{"formula": "(100) B3N2As surface", "sg": "Imm2, no. 44", "case": "d_slab = 4.3 Å", "xc": "DFT (PBE)", "electron affinity [eV]": 5.54}
{"formula": "ScAlO3 perovskite", "sg": "Pnma", "case": "(001) surface, 9.9 Å film", "xc": "MS2", "electron affinity [eV]": 2.63}
{"formula": "GeSe", "case": "V_Se⁰ in a sheet, cell size N_atoms = 36", "xc": "DFT (PBE)", "electron affinity [eV]": 3.77}
{"formula": "(111) antifluorite K2Se surface", "sg": "Fm-3m, no. 225", "case": "d_slab = 17.2 Å", "xc": "HSE06@PBE", "electron affinity [eV]": 1.06}
{"formula": "(100) matlockite-type BaFCl surface", "case": "d_slab = 6.5 Å", "xc": "DFT (PBEsol)", "electron affinity [eV]": 1.14}
{"formula": "ordered Hf0.75Zr0.25SSe", "sg": "P3m1, no. 156", "case": "nanosheet, 1-layer slab", "xc": "HSE06@PBE", "electron affinity [eV]": 4.66}
{"formula": "MgZn2S2Se", "sg": "P3m1", "case": "(11-20) surface, 3.9 Å film", "xc": "PBE0@PBE", "electron affinity [eV]": 2.65}
{"formula": "ordered InTe0.5S0.5", "case": "nanosheet", "xc": "r2SCAN meta-GGA", "remark": "doubtful", "electron affinity [eV]": 4.09}
{"formula": "(11-20) ordered Ga0.5Al0.5P0.5Sb0.5 surface", "sg": "R3m, no. 160", "case": "d_slab = 8.2 Å", "xc": "revPBE+D3(BJ)", "electron affinity [eV]": 4.03}
{"formula": "(110) ordered PbSe0.2Te0.8 surface", "sg": "I4/mmm, no. 139", "case": "d_slab = 6.4 Å", "xc": "DFT (PBE)", "electron affinity [eV]": 3.23}
{"formula": "InSbSe3", "case": "nanosheet", "xc": "r2SCAN meta-GGA", "remark": "doubtful", "electron affinity [eV]": 5.05}
{"formula": "tetragonal zircon BiVO4", "sg": "I41/amd", "case": "(110) surface, 7.7 Å film", "xc": "r2SCAN meta-GGA", "electron affinity [eV]": 5.29}
{"formula": "(100) MgSiO3 surface", "sg": "C2/m, no. 12", "case": "d_slab = 18.8 Å", "xc": "DFT (PBE)", "electron affinity [eV]": 3.34}
{"formula": "K4IrO4", "sg": "I4/m", "case": "(100) surface, 15.6 Å film", "xc": "DFT (PBEsol)", "electron affinity [eV]": 1.39}
{"formula": "CdZnSSe", "sg": "R3m", "case": "(11-20) surface, 8.2 Å film", "xc": "HSE06@PBE", "electron affinity [eV]": 3.95}
{"formula": "Al2O3", "sg": "R-3", "case": "(11-20) surface, 7.2 Å film", "lab value": "Al2O3 (amorphous): electron affinity 3 eV", "xc": "PBE0@PBE", "electron affinity [eV]": 2.90}
{"formula": "InSb3Se3Te3", "case": "nanosheet", "xc": "DFT (PBEsol)", "remark": "doubtful", "electron affinity [eV]": 4.85}
{"formula": "In5As2Sb3", "sg": "I-4m2", "case": "(100) surface, 6.9 Å film", "xc": "DFT (PBE)", "electron affinity [eV]": 4.33}
{"formula": "(001) TiMoN2O2 surface", "sg": "C2/m, no. 12", "case": "d_slab = 12.6 Å", "xc": "DFT (PBEsol)", "electron affinity [eV]": 5.10}
{"formula": "Bi3SbTe6", "case": "nanosheet", "xc": "DFT (PBE)", "electron affinity [eV]": 4.46}
{"formula": "Ga4AlPAs4", "sg": "I-4m2", "case": "(100) surface, 6.0 Å film", "xc": "HSE06 hybrid DFT", "electron affinity [eV]": 4.74}
{"formula": "Y2ScInN4", "sg": "R-3m", "case": "(11-20) surface, 5.0 Å film", "xc": "DFT (PBEsol)", "electron affinity [eV]": 3.07}
{"formula": "(010) InGaAlP3 surface", "sg": "Cm, no. 8", "case": "d_slab = 6.0 Å", "xc": "LAK", "electron affinity [eV]": 4.70}
{"formula": "(001) clinopyroxene MgGeO3 surface", "case": "d_slab = 10.3 Å", "xc": "DFT (PBE)", "electron affinity [eV]": 4.48}